At the B1WC level, Cs2KRbAgAuP2 (space group P1) (remark: doubtful: it includes the strain energy of another functional's geometry) shows a mixing enthalpy with respect to Pm Cs2KRbAu2P2 and Pm Cs2KRbAg2P2 of -0.249 meV atom⁻¹.